DFT-PBE predicts that Ag [Fm-3m, cubic] has a C44 of 43.53 GPa, a ν (Hill average) of 0.361, a vL (polycrystal) of 3.602 km/s, a polycrystalline transverse sound velocity of 1.681 km/s and a θD^el of 215.9 K. Experimentally, Ag (Fm-3m) has a C44 of 45.5 GPa (single crystal, 298 K), a Poisson's ratio of 0.37 (fcc, 298 K), a longitudinal speed of sound of 3.6 km/s (approximate), a transverse speed of sound of 1600 m/s and a Debye temperature of 220 K (approximate value).
EAM (force field) predicts that fcc Au has a bulk elastic modulus of 167 GPa. As measured, Au (Fm-3m) has a bulk modulus of 173.2 GPa (298 K, isothermal).